Computed values

When intermetallic MnCoCuAl [F$\bar{4}$3m, No. 216] is calculated with OFR2, the magnetic moment per atom is 1.10 μB/atom.
We ran GGA-PBEsol on the (100) surface of Zn$_2$SnGeAs$_4$ [I$\bar{4}$, No. 82] (8.6 Å slab) and found that its surface energy per unit area is 0.84 J m⁻².
We ran GGA-PBEsol on the (100) surface of NiAu [P4/nmm] (11.3 Å film) and found that its D(E) averaged from about 0.2 eV below to about 0.2 eV above E$_F$ is 1.283 states/eV per atom, its degree of spin polarisation around E$_F$ is -68.38 % and its maximum local spin moment is 0.690 μ_B.
We ran MACE-MPA-0 (machine-learned potential) on the (100) surface of magnesium iridium silicide Mg$_2$Ir$_2$Si [P4/mbm, No. 127] (6.1 Å slab) and found that its surface energy per unit area is 1.68 J m⁻².